First-principles data

Pca2_1 Hf0.5Zr0.5O2 (100) slab in vacuum (6 cation layers), polar axis ∥ c, Hf–Zr alternating planes, 1×2 cell, bare, 2 Sc on Hf and 1 V_O per 51 Å² cell, dopants at the outermost cation layer of the lower-vacuum-level face (as found before doping) by one-shot HSE06 on r2SCAN+rVV10 orbitals and geometries (remark: the same calculation in r2SCAN+rVV10 missed its lab check; the doped film is only metastable with the dopants in the middle; includes a rearrangement of a face with the dopants in the middle) => segregation energy relative to the film midplane, with E_seg < 0 meaning segregation is favourable -0.580 eV per Sc